Computed values

## bare InAs(111)B-(2×2), reaction In(CH3)3(g) → In(CH3)2* + CH3* (dissociative adsorption) at two atoms of one trimer (bare As and bare As), 1.92 nm² surface cell
r2SCAN+rVV10 results
remark: not checked against measurements; other bonds change too
energy of the product relative to the separated reactants: -0.51 eV

## bare β-Si3N4(0001), reaction SiH2(NEt2)2 → SiH2(NEt2)* + NEt2* (dissociative adsorption), 1.50 nm² cell
r2SCAN+rVV10 results
remark: not checked against measurements
reaction energy from separated reactants to product at the most stable site found: -4.77 eV

## otherwise clean GaN(101̄0) having one scandium atom in the nearest like top site not bonded to the site, reaction CH3* + H* → CH4(g) (recombinative desorption) at two bonded surface atoms (Ga-CH3 and N-H), 1.32 nm² surface cell
r2SCAN+rVV10 results
remark: not checked against measurements
reaction energy including product desorption: 1.68 eV
ΔE(ads. products), pre-desorption reaction energy: 1.18 eV
E_des of the gaseous product: 0.51 eV

## the reaction Al(CH3)F* → AlF* + CH3* on Pt(111)
r2SCAN+rVV10//rev-vdW-DF2 results
remark: this method puts whole depositions too far uphill; a bond is so stretched that an adsorbate may be little more than its pieces
ΔE_rxn (species adsorbed separately): -0.36 eV

## reaction HfCp2(NH)* → HfCp2N* + H* on Hf/N-terminated HfN(100)
r2SCAN+rVV10//rev-vdW-DF2 results
remark: this method puts whole depositions too far uphill; an adsorbate's ring lies on the surface, and has nearly left its metal
ΔE_rxn (species adsorbed separately): 0.00 eV

## otherwise clean AlN(10-10), reaction Ga(CH3)3(g) + NH2* → NH(Ga(CH3)2)* + CH4(g) (exchange with a surface group; the two bonds swap partners) at a surface Al atom, a neighbouring N bears H, 1.23 nm² cell
RPBE//r2SCAN+rVV10 results
remark: not checked against measurements; other bonds change too; the reference surface relaxed to a lower form; the surface rearranged as it relaxed
overall reaction energy, from separated reactants to separated products: -0.83 eV
reaction energy to the adsorbed product state, referenced to the separated reactants, before desorption: 0.21 eV

## cyclo[CH₂CH₂CH₂CH₂CH₂CH]* → cyclo[CH₂CH₂CH₂CH₂CHCH]* + H* on the Mo/Si-terminated tetragonal MoSi₂(110) surface
RPBE//rev-vdW-DF2 results
remark: not checked against measurements
ΔE_rxn (species adsorbed separately): 0.12 eV

## HCOOH* → CHOH* + O* on Ru(0001) at a TMM precoverage of 2.9 nm⁻², 1.02 nm² cell, tmm: trimethylenemethane
RPBE//rev-vdW-DF2 results
remark: not checked against measurements; an adsorbed state may be short-lived
ΔE_rxn (species adsorbed separately): -0.04 eV